First-principles data

compound	symmetry	theory	remark	result
Ag₂ZnRuO₄	C2/c	r2SCAN	the magnetic order is undecided	largest atomic moment 1.17 μB; magnetisation 0.23 T; size of the spin polarisation at Fermi level 100 %; lead of parallel spins over the best other order 2 meV per magnetic atom
Li₃CoPt₄	I4/mmm	r2SCAN	-	largest atomic moment 2.23 μB; magnetisation 0.00 T; size of the spin polarisation at Fermi level 0.00 %; lead of parallel spins over the best other order -51 meV per magnetic atom
CuFeRh2O5	P-6m2	r²SCAN+U	-	largest atomic moment 3.69 μB; lead of parallel spins over the best other order -295 meV per magnetic atom
FeGaB	I4₁/amd	r2SCAN	-	largest atomic moment 1.46 μB; magnetisation 0.00 T; size of the spin polarisation at Fermi level 0.00 %; lead of parallel spins over the best other order -24 meV per magnetic atom